First-principles data

BEEF-vdW predicts that NaBrF2 (P63/mmc, hexagonal) has a V/N of 19.5 Å³/atom.

r²SCAN+D4 predicts that Zn2CdCa2Te5 (I-4m2, tetragonal) has a V/N of 35.1 Å³/atom.

LDA gives TiAgAl2 (P-6m2) a V/N of 15.6 Å³/atom.

MACE-MPA-0 (machine-learned potential) gives CaMgHf2O6 (Imm2) a V/N of 12.5 Å³/atom.